[RPBE] rhombohedral B6Ta2V (R-3m) (remark: doubtful: it includes the strain energy of another functional's geometry): energy of mixing from TaB2 and VB2 in the P6/mmm structure = 6.204 meV/atom